Calculated properties

formula	symmetry	method	remark	result
Mn2Co2NiIrAl2	P-4m2	r²SCAN	-	rigidity modulus 109 GPa; Young's modulus E 275 GPa; Poisson's coefficient ν 0.26; theoretical density 9.02 g/cm3; modulus of hydrostatic compression 191 GPa; universal elastic anisotropy (AU) 0.87
NH4AgCl3	P-4m2	r²SCAN	-	Bader volume averaged over Ag sites 15.5 Å3; Bader volume averaged over N sites 15.8 Å3; Bader volume averaged over H sites 3.2 Å3; Bader volume averaged over Cl sites 28.8 Å3
DyNbO4	I41/a	r²SCAN shifted to the HSE06 gap	-	static index of refraction (electronic only) 2.09; ε∞ 4.37; n at 589 nm 2.13; long-wavelength birefringence 0.083; birefringence at a wavelength of 589 nm 0.090; νd 38
LaNiAuSn2	P4/nmm	r²SCAN	metallic, and in good metals electrons carry most of the heat	Pugh ratio (K/G) 2.72; longitudinal speed of sound 3.89 km/s; transverse acoustic velocity 1.93 km/s; Debye-averaged speed of sound 2.17 km/s; Debye temperature 231 K; minimum lattice thermal conductivity 0.55 W m⁻¹ K⁻¹